Within PBEsol, the band of the O-H stretch of OH bonded to Si (one mode per cell) at the reacting site after the step Al-O-H* + HfCl4 → Al-O-HfCl3* + HCl (earlier: AlMe3 monomer binds at O-H and loses Me as CH4, then H2O replaces the grafted group's Me with OH, releasing CH4 (twice)) on α-cristobalite SiO2(101) with 4.9 single silanols per nm² (1.6 nm² cell) (remark: not checked against measurements; the product may have lower forms) is found to have an IR intensity per cell with the field normal to the surface of 3.4 km/mol.